Computed values

| formula | space group | functional | remark | Pugh's ratio B/G | compressional wave velocity [km/s] | transverse sound velocity [km/s] | vm [km/s] | Debye temperature θD [K] | minimum phonon thermal conductivity [W m⁻¹ K⁻¹] |
|---|---|---|---|---|---|---|---|---|---|
| C20H22O6 | C2, monoclinic | r2SCAN+rVV10 | - | 2.94 | 3.84 | 1.86 | 2.09 | 307 | 1.0 |
| As2 Co1 Mg2 Rh1 | Ibam, orthorhombic | r²SCAN | metallic, and in good metals electrons carry most of the heat | 1.93 | 5.26 | 2.91 | 3.25 | 382 | 0.96 |
| Be1 Cl4 In1 K1 | P2_1/m, monoclinic | r2SCAN+rVV10 | - | 2.23 | 3.14 | 1.66 | 1.86 | 188 | 0.42 |
| As1 N2 P1 Ti4 | P-6m2, hexagonal | r²SCAN | metallic, and in good metals electrons carry most of the heat | 1.54 | 8.31 | 4.90 | 5.43 | 697 | 1.9 |
| Mn5GeB2 | I4/mcm | r²SCAN | metallic, and in good metals electrons carry most of the heat | 1.14 | 6.19 | 3.94 | 4.33 | 584 | 1.6 |
| Co1 Mn1 Sn4 | I4/m, tetragonal | r²SCAN | metallic, and in good metals electrons carry most of the heat | 1.83 | 3.99 | 2.24 | 2.50 | 273 | 0.64 |
| Ba11 O24 Os4 | I4_1/a, tetragonal | r²SCAN | - | 2.44 | 4.51 | 2.32 | 2.60 | 306 | 0.80 |
| Ca1 La3 Ru1 | Pm-3m, cubic | r²SCAN | metallic, and in good metals electrons carry most of the heat | 2.37 | 3.46 | 1.80 | 2.01 | 181 | 0.36 |
| LaTiSbO6 | P312 | r²SCAN | - | 2.56 | 6.34 | 3.21 | 3.60 | 449 | 1.2 |
| Pt1 Y1 Zn11 | C2/m, monoclinic | r²SCAN | metallic, and in good metals electrons carry most of the heat | 2.22 | 4.46 | 2.37 | 2.64 | 317 | 0.83 |
| Al6 Pd1 Sr2 | P-3m1, trigonal | r²SCAN | metallic, and in good metals electrons carry most of the heat | 2.44 | 4.95 | 2.55 | 2.85 | 307 | 0.73 |
| Cd1 Ge1 Po4 Tl2 | I-42m, tetragonal | r2SCAN+rVV10 | - | 2.19 | 2.19 | 1.17 | 1.30 | 121 | 0.24 |
| Ba2AuAs | Fm-3m | r2SCAN+rVV10 | - | 1.73 | 3.18 | 1.82 | 2.02 | 191 | 0.38 |
| Cu2 F8 Zn1 | P2_1/c, monoclinic | r²SCAN | - | 2.14 | 4.08 | 2.19 | 2.45 | 319 | 0.90 |
| Bi1 N1 Ti6 | R-3m, rhombohedral | r²SCAN | metallic, and in good metals electrons carry most of the heat | 1.88 | 5.98 | 3.34 | 3.71 | 435 | 1.1 |
| Au1 In1 Y1 | P-62m, hexagonal | r²SCAN | metallic, and in good metals electrons carry most of the heat | 2.07 | 3.97 | 2.15 | 2.40 | 252 | 0.57 |